When Pt adatom on free-standing 1H-phase MoS2 monolayer under 2% biaxial tension with a top-face and a bottom-face S vacancy placed as close as possible is calculated with rev-vdW-DF2 on r2SCAN+rVV10 geometries (remark: the same calculation in r2SCAN+rVV10 missed its lab check; the top is a crossing of two electronic states), the saddle-point energy for permeation relative to the free atom is -4.17 eV and the energy at the top of the pass-through path measured from the adatom state on the pristine monolayer is -0.94 eV.

We ran HSE06-D3(BJ) on r2SCAN+rVV10 geometries on one Si atom on freestanding O-doped porous graphene (one C₆ ring removed, O substituting for the 6 rim atoms) (remark: r2SCAN+rVV10 missed the one such barrier measured; bonds of the sheet break open; partly strain, at r2SCAN+rVV10's lattice constant) and found that its saddle-point energy for passage through the sheet relative to the isolated atom is 0.13 eV and its TS energy for passing through the layer relative to the pristine-layer adatom is 0.66 eV.

When Ca/1H-WS2 free-standing monolayer with two adjacent top-face S monovacancies (one Ca atom) is calculated with RPBE on r2SCAN+rVV10 geometries (remark: the same calculation in r2SCAN+rVV10 missed its lab check), the saddle-point energy for permeation relative to the free atom is 4.61 eV and the energy at the top of the pass-through path measured from the adatom state on the pristine monolayer is 4.86 eV.

When H/h-BN (one atom on a free-standing monolayer with a single N vacancy) (the two faces of the relaxed defect are inequivalent, one labelled upper) is calculated with rev-vdW-DF2 on r2SCAN+rVV10 geometries (remark: r2SCAN+rVV10 missed the one such barrier measured; partly strain, at r2SCAN+rVV10's lattice constant), the saddle-point energy for passage through the sheet relative to the isolated atom is -2.20 eV, the through-sheet TS energy relative to ½ H2 is 0.22 eV and the TS energy for passing through the layer relative to the pristine-layer adatom is -2.13 eV.

When Cd adatom on a free-standing 1T-SnS2 monolayer containing a single top-layer S vacancy is calculated with HSE06+rVV10 on r2SCAN+rVV10 geometries (remark: the same calculation in r2SCAN+rVV10 missed its lab check; may not be converged), the saddle-point energy for permeation relative to the free atom is 0.69 eV and the energy at the top of the pass-through path measured from the adatom state on the pristine monolayer is 0.94 eV.

We ran RPBE-D3(0) on r2SCAN+rVV10 geometries on one Cl atom on free-standing graphene with a 21.8° tilt boundary of pentagons and heptagons (remark: r2SCAN+rVV10 missed the one such barrier measured; bonds of the sheet break open; partly strain, at r2SCAN+rVV10's lattice constant) and found that its saddle-point energy for passage through the sheet relative to the isolated atom is 7.21 eV, its through-sheet TS energy relative to ½ Cl2 is 8.51 eV and its TS energy for passing through the layer relative to the pristine-layer adatom is 8.21 eV.

When one Se atom on free-standing graphene with a divacancy is calculated with rev-vdW-DF2 on r2SCAN+rVV10 geometries (remark: r2SCAN+rVV10 missed the one such barrier measured; bonds of the sheet break open; partly strain, at r2SCAN+rVV10's lattice constant), the saddle-point energy for passage through the sheet relative to the isolated atom is -4.25 eV.

We ran RPBE on r2SCAN+rVV10 geometries on one Sc atom on free-standing monolayer 1T-PtS2 with one S vacancy in the upper face (remark: the same calculation in r2SCAN+rVV10 missed its lab check) and found that its saddle-point energy for permeation relative to the free atom is -3.17 eV and its energy at the top of the pass-through path measured from the adatom state on the pristine monolayer is 0.48 eV.

When one Br atom on free-standing monolayer 1H-WSe2 lacking two Se atoms, one from each face and as near each other as possible is calculated with RPBE-D3(0) on r2SCAN+rVV10 geometries (remark: r2SCAN+rVV10 missed the one such barrier measured; bonds of the sheet break open; new bonds form within the sheet; an electronic state is unsure; partly strain, at r2SCAN+rVV10's lattice constant), the saddle-point energy for passage through the sheet relative to the isolated atom is 1.12 eV, the through-sheet TS energy relative to ½ Br2 is 2.24 eV and the TS energy for passing through the layer relative to the pristine-layer adatom is 2.02 eV.

We ran r2SCAN+rVV10 on one O atom on free-standing monolayer 1H-WSe2 lacking two Se atoms, one from each face and as near each other as possible (remark: r2SCAN+rVV10 missed the one such barrier measured; bonds of the sheet break open) and found that its saddle-point energy for passage through the sheet relative to the isolated atom is -5.49 eV, its through-sheet TS energy relative to ½ O2 is -2.69 eV and its TS energy for passing through the layer relative to the pristine-layer adatom is -3.11 eV.

We ran RPBE on r2SCAN+rVV10 geometries on Ta adatom on free-standing O-doped 1H-MoTe2 monolayer (one upper-face Te replaced by O) (remark: the same calculation in r2SCAN+rVV10 missed its lab check; the top is a crossing of two electronic states; the path crosses beside the opening) and found that its saddle-point energy for permeation relative to the free atom is -1.41 eV and its energy at the top of the pass-through path measured from the adatom state on the pristine monolayer is 0.25 eV.

We ran r2SCAN+rVV10 on one Sn atom on an unsupported 1H-MoS2 monolayer in which a single Mo is replaced with Re (remark: this method missed its lab check) and found that its saddle-point energy for permeation relative to the free atom is 3.89 eV, its saddle-point energy for Sn permeation through the sheet, relative to bulk Sn is 7.28 eV and its energy at the top of the pass-through path measured from the adatom state on the pristine monolayer is 5.08 eV.

When an isolated Ta atom on suspended defect-free single-layer 2H-WSe2, strained 4% biaxially in tension is calculated with rev-vdW-DF2 on r2SCAN+rVV10 geometries (remark: the same calculation in r2SCAN+rVV10 missed its lab check; may not be converged), the saddle-point energy for permeation relative to the free atom is -1.17 eV.

When one N guest atom on free-standing monolayer h-BN with a double vacancy (two neighbouring atoms removed) is calculated with rev-vdW-DF2 on r2SCAN+rVV10 geometries (remark: r2SCAN+rVV10 missed the one such barrier measured; bonds of the sheet break open; the top is no saddle, but the path's highest minimum; changing places with one of the sheet's atoms may be far easier; partly strain, at r2SCAN+rVV10's lattice constant), the saddle-point energy for passage through the sheet relative to the isolated atom is -6.29 eV, the through-sheet TS energy relative to ½ N2 is -1.17 eV and the TS energy for passing through the layer relative to the pristine-layer adatom is -5.77 eV.

We ran RPBE on r2SCAN+rVV10 geometries on Sr adatom on a free-standing 1T-HfSe2 monolayer containing a single top-layer Se vacancy (remark: the same calculation in r2SCAN+rVV10 missed its lab check; may not be converged) and found that its saddle-point energy for permeation relative to the free atom is 0.63 eV and its energy at the top of the pass-through path measured from the adatom state on the pristine monolayer is 3.31 eV.

We ran r2SCAN+rVV10 on rev-vdW-DF2 geometries on Hf single atom + V_S(top) + V_S(bottom), same column, in free-standing 1H-NbS2 monolayer (remark: this method missed its lab check; noisy, as this method makes the sheet falsely magnetic) and found that its saddle-point energy for permeation relative to the free atom is -5.63 eV and its energy at the top of the pass-through path measured from the adatom state on the pristine monolayer is 1.90 eV.

We ran r2SCAN+rVV10 on Sc single atom + V_Te(top) + V_Te(bottom), same column, in free-standing 1H-MoTe2 monolayer (remark: this method missed its lab check) and found that its saddle-point energy for permeation relative to the free atom is -3.77 eV, its saddle-point energy for Sc permeation through the sheet, relative to bulk Sc is 0.42 eV and its energy at the top of the pass-through path measured from the adatom state on the pristine monolayer is -1.92 eV.

We ran HSE06+rVV10 on r2SCAN+rVV10 geometries on one Zr atom on free-standing monolayer 1T-HfSe2 with one Se vacancy in the upper face (remark: the same calculation in r2SCAN+rVV10 missed its lab check; may not be converged) and found that its saddle-point energy for permeation relative to the free atom is -3.14 eV and its energy at the top of the pass-through path measured from the adatom state on the pristine monolayer is 1.62 eV.

When Mn adatom on a free-standing 1T-SnS2 monolayer containing a single top-layer S vacancy is calculated with RPBE on r2SCAN+rVV10 geometries (remark: the same calculation in r2SCAN+rVV10 missed its lab check; may not be converged), the saddle-point energy for permeation relative to the free atom is -2.28 eV and the energy at the top of the pass-through path measured from the adatom state on the pristine monolayer is 0.55 eV.

We ran rev-vdW-DF2 on r2SCAN+rVV10 geometries on one S atom on free-standing graphene with a six-atom hole (one ring) whose 6 rim atoms each carry one H (remark: r2SCAN+rVV10 missed the one such barrier measured; partly strain, at r2SCAN+rVV10's lattice constant) and found that its saddle-point energy for passage through the sheet relative to the isolated atom is -0.56 eV and its TS energy for passing through the layer relative to the pristine-layer adatom is 0.28 eV.